Crystal	Space group	Method	Remark	Onset of direct absorption at 1 per μm [eV]	Theoretical onset above band gap [eV]	Onset of direct absorption at 10 per μm [eV]	Direct absorption at 589 nm [per μm]	Efficiency of an ideal solar cell 0.5 μm thick by direct absorption [%]
NaCmBr4	P-1	r2SCAN+rVV10 shifted to the HSE06 gap	-	5.04	0.22	5.20	0.00	0.0
orthorhombic RbSrRhF6	#74	r2SCAN shifted to the HSE06 gap	-	4.00	0.64	4.05	0.00	0.5
tetragonal BaLaCuO2(BO3)	#100	r2SCAN shifted to the HSE06 gap	-	3.56	0.78	3.60	0.00	0.8
monoclinic manganese selenite (MnSeO3)	#14	r2SCAN+U shifted to the HSE06 gap	-	4.47	0.15	5.15	0.00	0.0
orthorhombic NaGaSeS	#24	r2SCAN+rVV10 shifted to the HSE06 gap	-	3.41	0.12	4.32	0.00	1.6
hexagonal C4H12Cl4FeP	#186	r2SCAN+rVV10 shifted to the HSE06 gap	-	4.02	0.14	4.33	0.00	0.0
orthorhombic lead hydroxybromide (Pb(OH)Br)	#62	r2SCAN shifted to the HSE06 gap + SOC	-	3.78	0.03	4.10	0.00	0.3
triclinic C9H15NO2	#1	r2SCAN+rVV10 shifted to the HSE06 gap	-	5.47	0.22	6.93	0.00	0.0
CeMgPa2O8	I-4m2	r2SCAN shifted to the HSE06 gap	-	3.83	0.16	3.97	0.00	0.2
BaAcAlS4	P21/m	r2SCAN+rVV10 shifted to the HSE06 gap	-	3.73	0.87	4.66	0.00	1.0
monoclinic C4H14Na2O9S4	#7	r2SCAN+rVV10 shifted to the HSE06 gap	-	5.36	0.01	6.59	0.00	0.0
orthorhombic LiH2SeI	#51	r2SCAN shifted to the HSE06 gap + SOC	-	4.41	0.32	4.70	0.00	0.0
orthorhombic RbTiCl5	#44	r2SCAN+rVV10 shifted to the HSE06 gap	-	3.80	0.09	4.21	0.00	0.3
monoclinic BaSb2F8	#12	r2SCAN+rVV10 shifted to the HSE06 gap	-	6.30	0.58	6.35	0.00	0.0
tetragonal EuBiV2O8	#119	r2SCAN shifted to the HSE06 gap	-	2.84	0.00	5.92	0.00	6.3
La3PtGa5O14	P321	r2SCAN shifted to the HSE06 gap	-	4.40	0.22	5.63	0.00	0.0
tetragonal CdPa2NpO8	#119	r2SCAN shifted to the HSE06 gap	-	3.48	0.14	5.50	0.00	1.0
orthorhombic BeInF3	#62	r2SCAN shifted to the HSE06 gap	-	3.36	0.30	3.48	0.00	1.8
orthorhombic Rb2LiSbS4	#70	r2SCAN+rVV10 shifted to the HSE06 gap	-	3.37	0.30	3.72	0.00	1.9
monoclinic SiH2Cl6	#15	r2SCAN+rVV10 shifted to the HSE06 gap	-	7.23	0.20	7.63	0.00	0.0
rhombohedral ordered Ba0.5Sr0.5S	#160	r2SCAN+rVV10 shifted to the HSE06 gap	-	3.75	0.43	4.01	0.00	0.3
monoclinic C11H15N3O6S	#4	r2SCAN+rVV10 shifted to the HSE06 gap	-	4.85	0.02	4.88	0.00	0.0
triclinic C16H20N6O8Zn	#2	r2SCAN+rVV10 shifted to the HSE06 gap	-	3.17	0.05	3.29	0.00	3.0
orthorhombic TbTmS2Br2	#25	r2SCAN+rVV10 shifted to the HSE06 gap	4f levels left out	4.26	0.51	4.38	0.00	0.0
hexagonal AlRhO3	#194	r2SCAN shifted to the HSE06 gap	-	3.89	0.04	4.09	0.00	0.1
triclinic C8H5N5	#2	r2SCAN+rVV10 shifted to the HSE06 gap	-	4.38	0.02	4.41	0.00	0.0
orthorhombic lithium zinc fluorosulfate (LiZn(SO4)F)	#62	r2SCAN shifted to the HSE06 gap	-	7.75	1.05	8.62	0.00	0.0
Zr2ON2	P1	r2SCAN shifted to the HSE06 gap	-	3.34	0.54	3.91	0.00	2.7
orthorhombic calcium silicon nitride (CaSiN2)	#64	r2SCAN shifted to the HSE06 gap	-	3.87	0.45	4.93	0.00	0.3
orthorhombic SrHo2CuO5	#62	r2SCAN shifted to the HSE06 gap	4f levels left out	3.86	0.01	3.90	0.00	0.1
triclinic sodium orthostannate (Na4SnO4)	#2	r2SCAN shifted to the HSE06 gap	-	3.80	0.03	4.22	0.00	0.3
CaAl4Se7	Pmn21	r2SCAN+rVV10 shifted to the HSE06 gap	-	3.80	0.24	4.28	0.00	0.4